| compound | space group | system | method | result |
|---|---|---|---|---|
| HfZrTi2N4 | Cmmm | - | LDA | density of states N(E) averaged over approximately EF ± 0.2 eV 0.405 states/eV per atom |
| NiAu4In | P4/mmm | in the unit cell of NiAu4Ag | LDA | density of states N(E) averaged over approximately EF ± 0.2 eV 0.473 states/eV per atom |
| In3AlNSb3 | Amm2 | shear strain of +4.5% between the [010] and [001] directions | HISS | density of states N(E) averaged over approximately EF ± 0.2 eV 0.120 states/eV per atom; elastic strain energy 6.273 meV per atom; shearing stress 1.571 GPa |
| PdPtGe | P4/nmm | on the lattice of PdNiGe | LDA (VWN) | density of states N(E) averaged over approximately EF ± 0.2 eV 0.136 states/eV per atom |
| SiGe4C | P3m1 | +2.25% uniaxial strain along [1-100] | LDA+SOC | density of states N(E) averaged over approximately EF ± 0.2 eV 0.085 states/eV per atom |
| LaNiZn | P4/nmm | in the unit cell of LaNiAl | WC | density of states N(E) averaged over approximately EF ± 0.2 eV 1.065 states/eV per atom |
| Sn5GeSi3C | Cm | pressurized to 0.5 GPa | HSE06 | density of states N(E) averaged over approximately EF ± 0.2 eV 0.027 states/eV per atom |
| Lu | P63/mmc | +3% biaxial strain in the (11-20) plane | r2SCAN | density of states N(E) averaged over approximately EF ± 0.2 eV 1.765 states/eV per atom; average vF 2.816 10⁵ m/s; Drude plasma energy ħω_p averaged over directions 3.913 eV; orientationally averaged ρλ figure of merit 10.27 10⁻¹⁶ Ω m²; elastic strain energy 16.04 meV per atom; mean biaxial stress (tension positive) 2.601 GPa |
| SrZn2GaSn | Imm2 | - | r2SCAN | density of states N(E) averaged over approximately EF ± 0.2 eV 0.217 states/eV per atom; Voigt–Reuss–Hill shear modulus 34.80 GPa; E_VRH 86.33 GPa; VRH Poisson's ratio 0.240; polycrystalline P-wave velocity 4.070 km/s; speed of sound (shear waves, polycrystal) 2.379 km/s |
| Sc6O | P-31m | -3% [0001] uniaxial strain | r2SCAN | density of states N(E) averaged over approximately EF ± 0.2 eV 1.367 states/eV per atom; elastic strain energy 6.966 meV per atom; longitudinal stress in uniaxial tension (+) or compression (−) -3.652 GPa |
| D022 VAl3 | I4/mmm | (110)-plane biaxial strain: +1% | LDA | density of states N(E) averaged over approximately EF ± 0.2 eV 0.247 states/eV per atom; average vF 2.047 10⁵ m/s; elastic strain energy 2.943 meV per atom; mean biaxial stress (tension positive) 3.327 GPa |
| TiNbMoAl | P4mm | - | AM05 | density of states N(E) averaged over approximately EF ± 0.2 eV 0.487 states/eV per atom; average vF 3.004 10⁵ m/s |
| La4In4SeS | C2/m | - | SG4 | density of states N(E) averaged over approximately EF ± 0.2 eV 0.302 states/eV per atom |
| Pd5Si | R32 | - | r2SCAN | density of states N(E) averaged over approximately EF ± 0.2 eV 0.633 states/eV per atom |
| Co5Al4Ge | P4/mmm | +0.5% [001] uniaxial strain | PBEsol | density of states N(E) averaged over approximately EF ± 0.2 eV 0.508 states/eV per atom; spin polarization P close to the Fermi level 25.27 %; maximum local spin moment 0.556 Bohr magnetons; elastic strain energy 0.094 meV per atom; longitudinal stress in uniaxial tension (+) or compression (−) 0.868 GPa |
| WZrTe4 | R3m | - | TM | density of states N(E) averaged over approximately EF ± 0.2 eV 0.300 states/eV per atom |